DFT results

α-quartz silica, B$_\text{Si}$ defect, charge +1, spin 1, about C2 symmetry, nucleus: O with 2 Si at 1.60 to 1.62 Å, 3.49 Å from the atom with the most spin, mean of 2 alike by HSE06 (remark: a lower, rearranged state exists; HSE06, which gave the structure, may spread the hole too far) => spin-up minus spin-down p occupation in the atom's PAW sphere 0.020 electrons
(001)-oriented freestanding β-Ga$_2$O$_3$ (C2/m) film 6 cation layers thick, 12.2 × 3.0 × 5.8 Å cell setting, 2×1 lateral supercell, uptake of 4 H$_2$O per 37 Å² of each surface by PBEsol on r2SCAN+rVV10 geometries (remark: not checked against measurements) => energy relative to the bulk β (C2/m) phase and free H2O at 0 K -178.1 meV per cation